First-principles data

compound, system, functional, remark, "core-level Si 2p3/2 binding energy (from the vacuum level of the adsorbate-free surface, calibrated to one measured line) [eV]", core-level Si 2p3/2 binding-energy shift (relative to the substrate's own line) [eV]
clean (100) surface of silicon with p(2×2) ordering of buckled dimers, "surface Si atom (bonded to 3 Si, and to Ga of the adsorbate; 0.1 Å below the adsorbate-free surface's top heavy atom) beside intact adsorbed GaMe3, coverage 0.85 per nm²", PBEsol ΔSCF on r2SCAN+rVV10 geometries, "its lab check passed, but had no case like this; at best metastable, as a reacted form is lower", 103.83, -0.51
CH3-capped (101) facet of SiO2 in the α-cristobalite phase with 4.9 Si–CH3 bonds per nm², "surface Si atom (bonded to 3 O, and to F of the adsorbate; 2.3 Å below the adsorbate-free surface's top heavy atom) beside reacted XeF2 (split into CH3FXe (with CH3 from the slab, with no bond to the surface) and F (on Si)), coverage 0.61 per nm²", HSE06 ΔSCF on r2SCAN+rVV10 geometries, "its lab check passed, but had no case like this; other products may be lower", 108.20, 0.74